According to LAK on r2SCAN geometries, an O atom (bonded to 2 Ga and 1 Zn; 3.10 Å from the defect) at interstitial H (charge -1; as a hydroxyl; nearest metals Zn at 2.4 Å, Zn at 2.6 Å, Ga at 2.7 Å, In at 2.7 Å and In at 3.0 Å) in amorphous indium gallium zinc oxide with an atomic ratio of In:Ga:Zn = 3:2:1 (remark: such values missed their lab check; a learned potential made the glass; metals trap two of the electrons, and in HSE06 such forms are almost never as stable as charge +1; includes a lasting rearrangement of the glass) has a nuclear quadrupole coupling constant C_Q of ¹⁷O of 5.20 MHz.
According to HSE06 hybrid DFT, the point defect Re$_\text{Al}$ in YAl$_3$N$_4$ [Cm] (atomically ordered alloy, substitution at the 2a Wyckoff site, 4 neighbouring N atoms, average site–N distance 1.96 Å) (remark: spin-orbit coupling matters here, and is left out; less sure for a partly filled d or f shell; the host's gap may be too narrow) has an E(+4/+3) - E$_{VBM}$ of 0.72 eV, an E$_{CBM}$ - E(+4/+3) of 3.01 eV, an E(+3/+2) - E$_{VBM}$ of 1.12 eV, an E$_{CBM}$ - E(+3/+2) of 2.61 eV, an E(0/-1) - E$_{VBM}$ of 2.78 eV and an E$_{CBM}$ - E(0/-1) of 0.95 eV.
At the PBEsol on HSE06 geometries level, the point defect Pd$_\text{Al}$ in wurtzite AlN (charge +1, spin 1, about C3v symmetry, nucleus: Pd with 4 N at 2.00 to 2.05 Å, part of the defect and with the most spin) (remark: transition-metal guests' couplings missed their lab check; the orbital term is left out, and may be large) shows a b(¹⁰⁵Pd) [A∥ = a + 2b] of 21.9 MHz.
According to r2SCAN with HSE06 band edges, the point defect Ge$_\text{Pb}$ in PbZrO$_3$ [Pbam] (Wyckoff 4g site, 4 O neighbours at a mean 2.50 Å, under the growth conditions most favourable to it, Δμ_Ge = -0.8 eV, Δμ_Pb = 0 eV) (remark: not checked against measurements) has a formation energy E$_f$ of the defect with charge +2 for a Fermi level at the top of the valence band of -1.97 eV, a formation energy E$_f$ of the defect with charge +1 for a Fermi level at the top of the valence band of 0.21 eV, a formation energy E$_f$ of the defect with charge 0 for a Fermi level at the top of the valence band of 1.29 eV, a formation energy E$_f$ of the defect with charge -1 for a Fermi level at the top of the valence band of 5.45 eV, a formation energy E$_f$ of the defect with charge -2 for a Fermi level at the top of the valence band of 8.75 eV and a midgap formation energy of 1.29 eV.
According to DFT-LDA, polar orthorhombic (Pca21) ZrO2 ((011) film at -3% biaxial strain, uniform polarization reversal with the polar and spacer layers swapping roles) (remark: the same calculation in r2SCAN+rVV10 missed its lab check; real films switch at far lower fields) has an intrinsic switching field from the maximum slope of the energy path, forward of 10.2 MV/cm and an intrinsic E$_c$ from the steepest slope of the path (backward) of 10.0 MV/cm.
According to rev-vdW-DF2, H loss from cyclo[CCHCHCHCHCH]* to the surface, giving cyclo[CCCHCHCHCH]* + H*, on Rh(100) (remark: this method missed its lab check) has an E$_a$ from the adsorbed reactant of 0.49 eV.
According to RPBE, Cu_2 cluster on TiN(111) with F at 100% of the next-layer N sites (most stable configuration found, no reaction with the surface) (remark: the same calculation in r2SCAN+rVV10 missed its lab check; the intact adatom is only metastable; an idealized termination) has a per-atom dissociation energy of the supported cluster into isolated adatoms of 1.03 eV and an adatom detachment energy (one atom, final state an isolated adatom) of 2.07 eV.
At the r2SCAN+rVV10 level, the etch step (*N)2Si(OH)2 + H2O(g) → (*N)Si(OH)3 + *NH (H2O breaking the Si-N back bond, with a neighbouring group of the surface as the proton's relay; once the site has reacted with 1 H2O; the site also has a dative bond to *NH2) on β-Si$_3$N$_4$(0001) surface with 6.0 OH groups and 6.0 NH groups per nm² (simulation cell of 1.50 nm²) (remark: one edge is a state of the slab's back; the surface is metastable, as it has a lower form) shows an E$_{HOMO}$ (slab, before reaction, vs. vacuum) of -6.43 eV and an E$_{LUMO}$ (slab, before reaction, vs. vacuum) of -1.81 eV.
At the r2SCAN+rVV10 level, a shorted capacitor of polar (Pca21) Hf0.5Zr0.5O2 (001) between HfN(001) electrodes (8 cation planes thick, ordered alloy, rock-salt HfN strained to fit the film, abrupt single-domain model, polarization counted from cubic fluorite, planes counted from the interface that the polarization points away from) (remark: not checked against measurements; the film became distorted at an interface) shows a g(E$_F$) for cation layer 7 of 0.018 per eV per cation and a g(E$_F$) for cation layer 8 of 0.11 per eV per cation.
According to DFT-LDA, polar orthorhombic HfO$_2$ (space group 29) with cation-site Gd at 6.25% and compensating O vacancies on 1.56% of the O sublattice (ε = 0% (biaxial), (111) film, Hf$_{30}$Gd$_2$O$_{63}$ SQS supercell, uniform P reversal along the tetragonal-mediated path) (remark: not checked against measurements; the tetragonal structure is distorted) has a switching barrier E$_b$ of 54.9 meV per formula unit, an energy of the switched state referenced to the as-built state, dopants staying on the same sites of 21.5 meV per formula unit and a spontaneous polarization P$_s$ (half the switched charge along c) of 51.6 μC/cm2.
At the harmonic transition-state theory on optB88-vdW//rev-vdW-DF2 level, the reaction AlCpI2* → AlI2* + (Cp)* on Al-terminated Ni2Al3(10-11) (remark: the same calculation in rev-vdW-DF2 missed its lab check on barriers; an adsorbate's ring lies on the surface, and has nearly left its metal) shows a log10(k$_1$/s⁻¹), forward step, T = 200 °C of 6.5, a log10(k$_1$/s⁻¹), forward step, T = 300 °C of 7.7 and a log10(k$_1$/s⁻¹), forward step, T = 400 °C of 8.5.
According to r2SCAN on HSE06 geometries, the point defect Re$_\text{Ga}$ in hexagonal GaN (charge state +2, S = 1, approximately C_3v symmetry) has a total spin-up minus spin-down population of the Ga atoms of 0.19 electrons, a total spin-up minus spin-down population of the N atoms of 0.49 electrons and a total spin-up minus spin-down population of the Re atoms of 1.32 electrons.
At the r2SCAN meta-GGA level, the Zn dopant in an asymmetrical Σ9 [1$\bar{1}$0] (111)/($\bar{1}$$\bar{1}$5) tilt grain boundary of FCC Cu (on the Cu site under the strongest compression, 1 solute/1.00 nm²) (remark: this method missed its lab check) shows an impurity segregation energy with respect to the substitutional position in bulk Cu (negative = attractive) of 0.04 eV.
At the harmonic transition-state theory on optB88-vdW//rev-vdW-DF2 level, the reaction Al(CH3CH(CH2)CH3)3* → Al(CH3CH(CH2)CH3)2* + CH3CH(CH2)CH3* on Al-terminated RuAl(100) precovered with 6.2 CO per nm² (in-plane cell area 1.61 nm²) (remark: the same calculation in rev-vdW-DF2 missed its lab check on clean surfaces' barriers; the barrier may be far too high, as the path may not begin at the reactant's lowest pose; the layer rearranges into a higher form than its reference, and a lower one may exist; any barrier to entering the layer is left out; only an estimate, as no saddle converged; may be too fast, as any rise to the separated fragments isn't counted) shows a log10 of the reactive uptake coefficient at 300 °C, excluding site blocking by the layer of -2.9.
According to LAK on r2SCAN geometries, a Ga atom (bonded to 4 O; 3.97 Å from the defect) at interstitial H (charge +1; as a hydroxyl; nearest metals In at 2.5 Å, In at 2.6 Å, Ga at 2.9 Å, In at 3.2 Å and In at 3.5 Å) in low-density amorphous InGaZnO$_4$ (5.53 g/cm³) (remark: such values missed their lab check; a learned potential made the glass) has a C_Q (e²qQ/h) of ⁷¹Ga of 14.8 MHz.
At the rev-vdW-DF2 with HSE06 band edges level, the point defect C$_\text{i}$ in ordered Ga$_{0.5}$Al$_{0.5}$Sb [P$\bar{4}$m2] (ordered alloy, elemental reference states for all atomic chemical potentials) (remark: a lower state may be missing; not checked against measurements) shows a midgap formation energy of 3.95 eV and a q minimizing the formation energy E$_f$(q) at E$_F$ = E$_g$/2 above the VBM of -1 e.
At the HSE06 hybrid DFT level, a regular Ge-Ge bond with added NH near the interface of nitrided GeO2 on Ge(001) (1.1 Å on the germanium side of interface no. 2) (remark: one site in one model; its rebonding leaves an atom further out short of a bond; a lower structure may be missing; a nearby site is lower; a lower state of another sort isn't counted; not checked against measurements) shows a dissociation energy into the defect plus a free NH radical (positive if bound), charge +1 conserved of 3.70 eV.
According to r2SCAN meta-GGA, a Zn atom (bonded to 4 O; to 5 O without the defect; 2.57 Å from the defect) at an O vacancy (charge +2; the missing O was bonded to 4 Zn; nearest metals Zn at 2.2 Å, Zn at 2.2 Å, Zn at 2.3 Å, Zn at 2.6 Å and In at 2.9 Å) in amorphous In-Zn oxide (In:Zn = 1:5) (remark: such values missed their lab check; a learned potential made the glass) has a C_Q(⁶⁷Zn) of 19.2 MHz and a η (EFG) of 0.74.
According to r2SCAN meta-GGA, Se$_\text{As}$-Sn$_\text{Ga}$ in ZB GaAs (net charge 0 e) (remark: such values missed their lab check; one k-point can split like atoms by about 0.3 eV) has an initial-state chemical shift of the As 3d binding energy with respect to the defect-free host, averaged over 3 atoms located 3.8 Å from the center of the defect of -0.15 eV, an initial-state chemical shift of the As 3d binding energy with respect to the defect-free host, averaged over 2 atoms located 4.0 Å from the center of the defect of 0.10 eV and an initial-state chemical shift of the As 3d binding energy with respect to the defect-free host, averaged over 3 atoms located 4.4 Å from the center of the defect of -0.02 eV.
According to HSE06-D3(BJ)//r2SCAN+rVV10, the etch step *ZnCl + HCl(g) → *ZnCl-Cl + H (on 1 S) (HCl splitting its H-Cl bond; once the site has reacted with 1 HCl) on clean zincblende ZnS(110) (surface area of 1.22 nm² per cell) (remark: not checked against measurements; a barrierless path may exist; a higher saddle may lie on the way; the saddle covers only a later part of the step) has a barrier height measured from the adsorbed state of 0.43 eV and a transition-state energy relative to the separated reactants of -0.25 eV.
According to HSE06 on r2SCAN+rVV10 geometries, antipolar orthorhombic (Pbca) Hf0.5Zr0.5O2 with Eu on 18.8% of the cation sites and compensating vacancies on 4.69% of the O sites (stress-free, one quasi-random Hf13Zr13Eu6O61 cell) (remark: not checked against measurements; the antipolar phase is strongly distorted; a more distorted form of the stress-free antipolar phase is lower; 4f levels left out) has a theoretical band gap (counting any defect levels) of 5.32 eV.
According to HSE06 on r2SCAN geometries, an O atom (bonded to 4 In; 3.28 Å from the defect) at an O vacancy (charge 0; the missing O was bonded to 1 In and 3 Zn; nearest metals In at 1.8 Å, Zn at 1.9 Å, Zn at 2.1 Å, Zn at 2.7 Å and Zn at 3.7 Å) in amorphous indium gallium zinc oxide with an atomic ratio of In:Ga:Zn = 5:1:6 (remark: such values missed their lab check; a learned potential made the glass) has a nuclear quadrupole coupling constant C_Q of ¹⁷O of 2.94 MHz.
According to r2SCAN meta-GGA, near-interface Zn_Si in a-SiO$_2$/a-InGaZnO$_4$ (model 2) (d = 1.9 Å from interface 2 into a-SiO$_2$, local coordination 4 × O) (remark: one site in one model; includes a wider rearrangement of the stack; involves a charge at which the stack's own anions bond to each other; not converged with the cell's size; the same calculation in HSE06 missed its lab check) has an effective electron correlation energy, U_eff, of the defect in charge state -1 of 0.08 eV.
At the r2SCAN meta-GGA level, Si$_\text{Hf}$-V$_\text{O}$ in ordered Hf$_{0.5}$Zr$_{0.5}$O$_2$ [Pc] (O site, CN = 2 Hf + 1 Zr, ⟨d⟩ = 2.11 Å, M = 0 μB (q = 0) and 1 μB (q = -1), metastable geometry for q = 0) (remark: one vibration describes it poorly; the host also self-traps holes; from an extrapolated curve; such barriers missed their lab check, and real ones can be far lower) shows a Marcus barrier for hole capture in charge state -1 of 2.00 eV.